double perovskite Ba2LiOsO6; DFT (LDA) (remark: doubtful); density of states within about 0.4 eV of the Fermi level: 0.371 states/eV per atom
Ga5AlN5P (P3m1); DFT (r2SCAN); density of states within about 0.4 eV of the Fermi level: 0.040 states/eV per atom
Ag5InSn2 (Pmm2, orthorhombic), Ga-for-Sn substitution (site 2 of 2), 25% Ga; DFT (r2SCAN); density of states within about 0.4 eV of the Fermi level: 0.284 states/eV per atom
WMo2TaN4 (P-6m2, hexagonal); r2SCAN+rVV10; density of states within about 0.4 eV of the Fermi level: 0.321 states/eV per atom